Simulation summary

We ran ωB97M-V/C-PCM//B3LYP-D4 on the aqueous cleavage of the Si-C bond of Si(OH)3-CH3 (a cluster model of a low-k organosilicate) by OH⁻ (6 further explicit waters, etchant at 1 mol/L, associative path) (remark: this method missed its lab check) and found that its complexation free energy at 25 °C (reactant complex minus separated reactants) is -12.6 kJ mol⁻¹, its ΔG at 25 °C from the separated reactants to the first transition state (Si–O bond formation with hydrogen transfer) is 52.5 kJ mol⁻¹, its free energy of the adduct intermediate relative to the isolated reactants at 25 °C is 31.3 kJ mol⁻¹, its free energy of the second transition state (Si–C bond breaking and hydrogen transfer) relative to the isolated reactants at 25 °C is 121.1 kJ mol⁻¹ and its relative Gibbs energy of the post-reaction complex (25 °C, separated reactants as zero) is -103.6 kJ mol⁻¹. We ran r2SCAN-D4/SMD//B3LYP-D4 on the aqueous cleavage of the Si-Si bond of SiH2(OH)-SiH3 (a cluster model of silicon) by NH2O⁻ (3 further explicit waters, etchant at 1 mol/L, associative path) (remark: this method missed its lab check) and found that its complexation free energy at 25 °C (reactant complex minus separated reactants) is -20.6 kJ mol⁻¹, its G_rel of the 1st TS (forming Si–O bond, 25 °C, zero at separated reactants) is 7.8 kJ mol⁻¹, its free energy of intermediate 1 (adduct) at 25 °C with respect to the separated reactants is -10.2 kJ mol⁻¹, its free energy of the second transition state (Si–Si bond breaking) with respect to the isolated reactants at 25 °C is 20.3 kJ mol⁻¹, its Gibbs free energy of the second intermediate (bond cleaved, new group on the central atom) relative to the separated reactants at 25 °C is -8.2 kJ mol⁻¹ and its Gibbs energy ΔG of transition state 3 (hydrogen transfer step) with respect to infinitely separated reactants at 25 °C is -8.1 kJ mol⁻¹. When the aqueous oxidation of the Si-Ge bond of Si(OH)2F-GeH3 (a cluster model of SiGe) by HO2⁻ (3 further explicit waters, etchant at 1 mol/L, multistep oxidation) is calculated with LC-ωPBE-D3(BJ)/SMD//B3LYP-D4 (remark: this method missed its lab check), the complexation free energy at 25 °C (reactant complex minus separated reactants) is -18.3 kJ mol⁻¹, the free energy of the adduct intermediate relative to the isolated reactants at 25 °C is -18.8 kJ mol⁻¹, the free energy of the second transition state (formation of the Ge-O bond with cleavage of the Si-Ge and O-O bonds) with respect to the isolated reactants at 25 °C is 31.0 kJ mol⁻¹ and the relative Gibbs energy of the post-reaction complex (25 °C, separated reactants as zero) is -475.8 kJ mol⁻¹. We ran ωB97M-V/C-PCM//B3LYP-D4 on the aqueous cleavage of the Si-O bond of Si(OH)3-OH by water (helped by ethylenediamine) (3 further explicit waters, etchant at 1 mol/L, associative path) (remark: this method missed its lab check) and found that its complexation free energy at 25 °C (reactant complex minus separated reactants) is 4.8 kJ mol⁻¹, its ΔG at 25 °C from the separated reactants to the first transition state (Si–O bond formation with hydrogen transfer) is 49.9 kJ mol⁻¹, its free energy of the adduct intermediate relative to the isolated reactants at 25 °C is 33.3 kJ mol⁻¹, its Gibbs free energy of TS2 (Si–O bond cleavage with 2 H transfers) relative to the separated reactants at 25 °C is 54.4 kJ mol⁻¹ and its relative Gibbs energy of the post-reaction complex (25 °C, separated reactants as zero) is 4.6 kJ mol⁻¹. When HF2⁻-induced splitting of Si(OH)2F-OSiH3 (SiO2 model cluster) at its Si–O bond under aqueous conditions (1 further explicit water, etchant at 1 mol/L, associative path) is calculated with ωB97M-V/SMD//B3LYP-D4 (remark: this method missed its lab check; with so few waters the separated reactants lie too high, so the etchant seems too reactive), the complexation free energy at 25 °C (reactant complex minus separated reactants) is 4.5 kJ mol⁻¹, the G_rel of the 1st TS (forming Si–F bond, 25 °C, zero at separated reactants) is 18.0 kJ mol⁻¹, the free energy of the adduct intermediate relative to the isolated reactants at 25 °C is 4.6 kJ mol⁻¹, the free-energy change from the separated reactants to the second transition state (Si–O bond scission accompanied by hydrogen transfer) at 25 °C is 31.7 kJ mol⁻¹ and the relative Gibbs energy of the post-reaction complex (25 °C, separated reactants as zero) is -17.5 kJ mol⁻¹. We ran ωB97M-V/C-PCM//B3LYP-D4 on the aqueous-phase hydrolysis of the Ta-O linkage by water in the TaO(OH)2-OTaO(OH)2 cluster representing Ta2O5 (1 further explicit water, in pure water, hydrolysis) (remark: this method missed its lab check; includes the metal's uptake of water; the metal may hold too few waters; forms with a further bridge, which can be much lower, were left out) and found that its complexation free energy at 25 °C (reactant complex minus separated reactants) is -67.0 kJ mol⁻¹ and its relative Gibbs energy of the post-reaction complex (25 °C, separated reactants as zero) is 24.3 kJ mol⁻¹. When Ga–O bond rupture upon HF2⁻ attack on the Ga-silicate model compound Ga(OH)2(H2O)-OSi(OH)3 in aqueous media (3 further explicit waters, etchant at 1 mol/L, a path on which the metal first binds the new group) is calculated with LC-ωPBE-D3(BJ)/SMD//B3LYP-D4 (remark: this method missed its lab check; includes the metal's uptake of water; the metal may hold too few waters; forms with a further bridge, which can be much lower, were left out), the complexation free energy at 25 °C (reactant complex minus separated reactants) is -14.3 kJ mol⁻¹ and the Gibbs energy ΔG of transition state 3 (hydrogen transfer step) with respect to infinitely separated reactants at 25 °C is -7.7 kJ mol⁻¹. We ran ωB97M-V/C-PCM//B3LYP-D4 on the aqueous oxidation of the Si-Si bond of SiF3-SiH2BH3⁻ (a cluster model of boron-doped silicon) by HO2⁻ (3 further explicit waters, etchant at 1 mol/L, multistep oxidation) (remark: this method missed its lab check; continuum solvation is poor at so high a charge) and found that its complexation free energy at 25 °C (reactant complex minus separated reactants) is 30.2 kJ mol⁻¹, its free energy of the adduct intermediate relative to the isolated reactants at 25 °C is -16.8 kJ mol⁻¹, its relative Gibbs energy of TS2 at 25 °C (forming Si-O, breaking Si-Si and O-O, transferring H, separated reactants = 0) is 21.7 kJ mol⁻¹ and its relative Gibbs energy of the post-reaction complex (25 °C, separated reactants as zero) is -579.1 kJ mol⁻¹. When aqueous-phase scission of the tungsten–oxygen bond in WO2(OH)-OWO2OH (a molecular model for WO3) by H2SO4 (3 further explicit waters, etchant at 1 mol/L, its parts already together, a path on which the metal first binds the new group) is calculated with LC-ωPBE-D3(BJ)/SMD//B3LYP-D4 (remark: this method missed its lab check; includes the metal's uptake of water; the metal may hold too few waters; forms with a further bridge, which can be much lower, were left out), the complexation free energy at 25 °C (reactant complex minus separated reactants) is -30.0 kJ mol⁻¹, the G_rel of the 1st TS (forming W–O bond, 25 °C, zero at separated reactants) is -24.8 kJ mol⁻¹, the free-energy difference at 25 °C (first intermediate, with the bond intact and a non-water entering group attached to the metal, minus separated reactants) is -36.5 kJ mol⁻¹, the ΔG(separated reactants → transition state 2) for forming the W–O bond at 25 °C is -25.3 kJ mol⁻¹, the free energy of intermediate 2, with the bond unbroken and a new non-aqua ligand on the metal centre, relative to the isolated reactants at 25 °C is -49.3 kJ mol⁻¹ and the Gibbs free energy of TS3 (W-O bond cleavage) relative to the separated reactants at 25 °C is -11.6 kJ mol⁻¹. We ran ωB97M-V/SMD//B3LYP-D4 on the aqueous oxidation of the Si-H bond of SiH(CH3)2-H (a cluster model of hydrogen-rich SiC or SiCO) by peracetic acid (3 further explicit waters, etchant at 1 mol/L, one-step oxidation) (remark: this method missed its lab check) and found that its complexation free energy at 25 °C (reactant complex minus separated reactants) is 22.3 kJ mol⁻¹ and its relative Gibbs energy of the post-reaction complex (25 °C, separated reactants as zero) is -414.3 kJ mol⁻¹. When Si–Ge bond oxidation by aqueous H2O2/HF in the Si(GeH3)2(OH)-GeH3 cluster model of SiGe (3 further explicit waters, etchant at 1 mol/L, its parts already together, multistep oxidation) is calculated with PBE0-D3(BJ)/SMD//B3LYP-D4 (remark: this method missed its lab check), the complexation free energy at 25 °C (reactant complex minus separated reactants) is 14.1 kJ mol⁻¹, the Gibbs activation energy ΔG‡ of TS1 measured from the separate reactants (2 H transfers with formation of the Si-O bond, 25 °C) is 82.5 kJ mol⁻¹, the free energy of the adduct intermediate relative to the isolated reactants at 25 °C is 47.5 kJ mol⁻¹ and the relative Gibbs energy of the post-reaction complex (25 °C, separated reactants as zero) is -421.2 kJ mol⁻¹. When the hydrolysis of the Si–O bond of Si(CH3)(OH)2-OSiH3 (a low-k organosilicate cluster model) in aqueous solution (1 further explicit water, in pure water, direct path with no adduct) is calculated with LC-ωPBE-D3(BJ)/SMD//B3LYP-D4 (remark: this method missed its lab check), the complexation free energy at 25 °C (reactant complex minus separated reactants) is 14.3 kJ mol⁻¹, the free-energy barrier from the separated reactants for forming one Si–O bond and cleaving another Si–O bond with 2 hydrogen transfers at 25 °C is 128.3 kJ mol⁻¹ and the relative Gibbs energy of the post-reaction complex (25 °C, separated reactants as zero) is 31.9 kJ mol⁻¹. When the attack of aqueous HF2⁻ that breaks the Si–Si bond of the Si cluster model SiH3-SiH3 (2 further explicit waters, etchant at 1 mol/L, associative path) is calculated with r2SCAN-D4/SMD//B3LYP-D4 (remark: this method missed its lab check), the complexation free energy at 25 °C (reactant complex minus separated reactants) is 28.6 kJ mol⁻¹, the G_rel of the 1st TS (forming Si–F bond, 25 °C, zero at separated reactants) is 67.9 kJ mol⁻¹, the free energy of intermediate 1 (adduct) at 25 °C with respect to the separated reactants is 62.9 kJ mol⁻¹, the Gibbs free energy of the second intermediate (bond cleaved, new group on the central atom) relative to the separated reactants at 25 °C is 96.3 kJ mol⁻¹, the ΔG(separated reactants → TS3, 25 °C) for Si–F formation coupled with 3 H transfers is 95.2 kJ mol⁻¹ and the relative Gibbs energy of the post-reaction complex (25 °C, separated reactants as zero) is -67.2 kJ mol⁻¹. We ran LC-ωPBE-D3(BJ)/SMD//B3LYP-D4 on HO2⁻ oxidation of the Si-Si bond in Si(OH)3-Si(GeH3)3, a cluster model of SiGe, in water (3 further explicit waters, etchant at 1 mol/L, multistep oxidation) (remark: this method missed its lab check) and found that its complexation free energy at 25 °C (reactant complex minus separated reactants) is -17.3 kJ mol⁻¹, its G_rel of the 1st TS (forming Si–O bond, 25 °C, zero at separated reactants) is 27.2 kJ mol⁻¹, its free energy of the adduct intermediate relative to the isolated reactants at 25 °C is 7.4 kJ mol⁻¹, its Gibbs free energy of TS2 (Si–O bond formation, Si–Si and O–O bond cleavage, 2 H transfers) relative to the separated reactants at 25 °C is 53.0 kJ mol⁻¹ and its relative Gibbs energy of the post-reaction complex (25 °C, separated reactants as zero) is -512.8 kJ mol⁻¹. When OH⁻-induced splitting of Ge(OH)-OGeOH (GeO model cluster) at its Ge–O bond under aqueous conditions (3 further explicit waters, etchant at 1 mol/L, associative path) is calculated with PBE0-D3(BJ)/SMD//B3LYP-D4 (remark: this method missed its lab check), the complexation free energy at 25 °C (reactant complex minus separated reactants) is 13.8 kJ mol⁻¹, the ΔG at 25 °C from the separated reactants to the first transition state (Ge–O bond formation with hydrogen transfer) is 13.7 kJ mol⁻¹, the free energy of intermediate 1 (adduct) at 25 °C with respect to the separated reactants is -51.0 kJ mol⁻¹, the ΔG‡ of TS2 (2 H transfers) measured from the separated reactants at 25 °C is -0.4 kJ mol⁻¹, the free energy of intermediate 2 (an adduct) with respect to the isolated reactants at 25 °C is -8.6 kJ mol⁻¹ and the Gibbs free energy of TS3 (Ge-O bond cleavage) relative to the separated reactants at 25 °C is 19.0 kJ mol⁻¹. We ran ωB97M-V/C-PCM//B3LYP-D4 on Si–Ge bond oxidation by peracetic acid in water (Si(GeH3)(SiH3)(OH)–GeH3 cluster model of SiGe) (3 further explicit waters, etchant at 1 mol/L, multistep oxidation) (remark: this method missed its lab check) and found that its complexation free energy at 25 °C (reactant complex minus separated reactants) is 29.9 kJ mol⁻¹, its Gibbs activation energy ΔG‡ of TS1 measured from the separate reactants (2 H transfers with formation of the Si-O bond, 25 °C) is 90.8 kJ mol⁻¹, its free energy of the adduct intermediate relative to the isolated reactants at 25 °C is 79.8 kJ mol⁻¹ and its free energy of the second transition state (formation of the Ge-O bond with cleavage of the Si-Ge and O-O bonds) with respect to the isolated reactants at 25 °C is 93.2 kJ mol⁻¹. When the aqueous cleavage of the Ge-Ge bond of Ge(OGeH3)(GeH3)2-GeH3 (a cluster model of germanium under its native oxide) by F⁻ (3 further explicit waters, etchant at 1 mol/L, direct path with no adduct) is calculated with ωB97M-V/SMD//B3LYP-D4 (remark: this method missed its lab check), the complexation free energy at 25 °C (reactant complex minus separated reactants) is 29.2 kJ mol⁻¹, the Gibbs free energy change from the separated reactants to the bond-cleaved intermediate bearing a new group on the central atom at 25 °C is 108.9 kJ mol⁻¹, the ΔG(separated reactants → TS2) for Ge–O bond formation with transfer of H at 25 °C is 133.7 kJ mol⁻¹ and the relative Gibbs energy of the post-reaction complex (25 °C, separated reactants as zero) is 46.2 kJ mol⁻¹. When the aqueous reaction of H2O2 with Ge(OH)2F-GeH3 (a model cluster for germanium) that oxidizes the Ge–Ge bond (3 further explicit waters, etchant at 1 mol/L, multistep oxidation) is calculated with LC-ωPBE-D3(BJ)/SMD//B3LYP-D4 (remark: this method missed its lab check), the complexation free energy at 25 °C (reactant complex minus separated reactants) is 26.5 kJ mol⁻¹, the free energy of the adduct intermediate relative to the isolated reactants at 25 °C is 51.1 kJ mol⁻¹, the relative Gibbs energy of TS2 at 25 °C (forming Ge-O, breaking Ge-Ge and O-O, transferring H, separated reactants = 0) is 139.3 kJ mol⁻¹ and the relative Gibbs energy of the post-reaction complex (25 °C, separated reactants as zero) is -337.8 kJ mol⁻¹. We ran ωB97M-V/SMD//B3LYP-D4 on the reaction SiH(SiH3)2-SiH3 + HF2⁻ (Si-Si cleavage, aqueous, Si cluster model) (6 further explicit waters, etchant at 1 mol/L, associative path) (remark: this method missed its lab check) and found that its complexation free energy at 25 °C (reactant complex minus separated reactants) is 32.3 kJ mol⁻¹, its G_rel of the 1st TS (forming Si–F bond, 25 °C, zero at separated reactants) is 82.9 kJ mol⁻¹, its free energy of intermediate 1 (adduct) at 25 °C with respect to the separated reactants is 71.6 kJ mol⁻¹, its Gibbs free energy of the second intermediate (bond cleaved, new group on the central atom) relative to the separated reactants at 25 °C is 111.7 kJ mol⁻¹, its TS3 Gibbs energy vs. free reactants (2 H transfers, 25 °C) is 121.9 kJ mol⁻¹ and its relative Gibbs energy of the post-reaction complex (25 °C, separated reactants as zero) is -46.9 kJ mol⁻¹. We ran ωB97M-V/SMD//B3LYP-D4 on the aqueous-phase reaction of Si(OH)3-OH with water that breaks the Si–O bond (no further explicit waters, etchant at 1 mol/L, associative path) (remark: this method missed its lab check) and found that its complexation free energy at 25 °C (reactant complex minus separated reactants) is 6.0 kJ mol⁻¹, its G_rel of the 1st TS (forming Si–O bond, 25 °C, zero at separated reactants) is 105.2 kJ mol⁻¹, its free energy of the adduct intermediate relative to the isolated reactants at 25 °C is 100.8 kJ mol⁻¹, its free-energy change from the separated reactants to the second transition state (Si–O bond scission accompanied by hydrogen transfer) at 25 °C is 139.6 kJ mol⁻¹ and its relative Gibbs energy of the post-reaction complex (25 °C, separated reactants as zero) is 7.3 kJ mol⁻¹. When the aqueous cleavage of the Si-Si bond of Si(OH)2-Si on an edge of a ten-atom silicon cage capped with H, as on a (100) face (a cluster model of silicon), by OH⁻ with N(CH3)4⁺ (3 further explicit waters, etchant at 1 mol/L, its parts already together, associative path) is calculated with PBE0-D3(BJ)/SMD//B3LYP-D4 (remark: this method missed its lab check), the complexation free energy at 25 °C (reactant complex minus separated reactants) is -26.9 kJ mol⁻¹, the G_rel of the 1st TS (forming Si–O bond, 25 °C, zero at separated reactants) is 35.0 kJ mol⁻¹, the free energy of intermediate 1 (adduct) at 25 °C with respect to the separated reactants is 1.3 kJ mol⁻¹, the Gibbs free energy of the second intermediate (bond cleaved, new group on the central atom) relative to the separated reactants at 25 °C is -38.0 kJ mol⁻¹, the Gibbs energy ΔG of transition state 3 (hydrogen transfer step) with respect to infinitely separated reactants at 25 °C is -31.6 kJ mol⁻¹ and the relative Gibbs energy of the post-reaction complex (25 °C, separated reactants as zero) is -84.7 kJ mol⁻¹. When HF attack on the Si-O bond of Si(C(CH3)3)(OH)2-OSiH3 in water (cluster model of a low-k dielectric or a silane monolayer) (3 further explicit waters, etchant at 1 mol/L, associative path) is calculated with LC-ωPBE-D3(BJ)/SMD//B3LYP-D4 (remark: this method missed its lab check), the complexation free energy at 25 °C (reactant complex minus separated reactants) is 20.5 kJ mol⁻¹, the ΔG at 25 °C from the separated reactants to the first transition state (Si–F bond formation with hydrogen transfer) is 82.4 kJ mol⁻¹, the free energy of intermediate 1 (adduct) at 25 °C with respect to the separated reactants is 74.2 kJ mol⁻¹, the free energy of intermediate 2 (an adduct) with respect to the isolated reactants at 25 °C is 63.1 kJ mol⁻¹ and the relative Gibbs energy of the post-reaction complex (25 °C, separated reactants as zero) is 13.8 kJ mol⁻¹. When the aqueous cleavage of the Si-O bond of SiH(SiH3)2-OH (a cluster model of silicon) by water (3 further explicit waters, in pure water, associative path) is calculated with DLPNO-CCSD(T)/CBS//B3LYP-D4 plus ωB97M-V/SMD solvation (remark: this method missed its lab check), the complexation free energy at 25 °C (reactant complex minus separated reactants) is 15.4 kJ mol⁻¹, the free energy of intermediate 1 (adduct) at 25 °C with respect to the separated reactants is 106.8 kJ mol⁻¹, the free energy of intermediate 2 (an adduct) with respect to the isolated reactants at 25 °C is 92.1 kJ mol⁻¹, the Gibbs free energy of TS3 (Si-O bond cleavage) relative to the separated reactants at 25 °C is 94.3 kJ mol⁻¹ and the relative Gibbs energy of the post-reaction complex (25 °C, separated reactants as zero) is 15.2 kJ mol⁻¹. We ran ωB97M-V/SMD//B3LYP-D4 on the aqueous cleavage of the Si-O bond of Si(CH2NH2)(OH)2-OSiH3 (a cluster model of a low-k film or a silane's monolayer) by acid hydrolysis with H3O⁺ (3 further explicit waters, etchant at 1 mol/L, associative path) (remark: this method missed its lab check) and found that its complexation free energy at 25 °C (reactant complex minus separated reactants) is -41.5 kJ mol⁻¹, its free energy of the adduct intermediate relative to the isolated reactants at 25 °C is 28.1 kJ mol⁻¹ and its relative Gibbs energy of the post-reaction complex (25 °C, separated reactants as zero) is -27.1 kJ mol⁻¹.